At the ωB97X-D3(BJ) level, SiCl3I + HI → SiCl2I2 + HCl (gas-phase protonolysis) shows a distance between the Si and Cl atoms of the reacting bond in the first reactant of 2.02 Å, a Mayer bond index for the Si-Cl bond that reacts in the first reactant of 1.25, a Hirshfeld charge of Si in the first reactant of 0.29 e, a length of the reacting H–I bond in the second reactant of 1.61 Å and a second-reactant Mayer bond order for the H–I bond that undergoes reaction of 0.99. According to ωB97X-D3(BJ), SiCl3OH + H2O → SiCl2(OH)2 + HCl (gas-phase protonolysis) has a distance between the Si and Cl atoms of the reacting bond in the first reactant of 2.01 Å, a Mayer bond index for the Si-Cl bond that reacts in the first reactant of 1.25, a Hirshfeld charge of Si in the first reactant of 0.40 e, a length of the reacting H–O bond in the second reactant of 0.96 Å and a second-reactant Mayer bond order for the H–O bond that undergoes reaction of 1.00. At the ωB97X-D3(BJ) level, the gas-phase oxidative addition Ir(EtCp)(CO) + SiH2Cl2 → Ir(SiH2Cl)(EtCp)Cl(CO) shows a product Si-Cl distance for the bond that was broken of 2.95 Å, a residual Si···Cl Mayer bond order in the product after cleavage of that bond of 0.11, a length of the new iridium–silicon bond in the reaction product of 2.34 Å, a MBO(Ir–Si) for the new bond in the product of 0.84, a length of the new iridium–chlorine bond in the reaction product of 2.35 Å and a MBO(Ir–Cl) for the new bond in the product of 0.74. According to ωB97X-D3(BJ), the product-side complex on the gas-phase ligand-exchange pathway from WH3Cl3 + SiH4 to WH4Cl2 + SiH3Cl (singlet spin state) has a silicon–chlorine distance for the bond that the reaction forms of 2.09 Å and a MBO(Si–Cl) for the bond formed during the reaction of 0.96.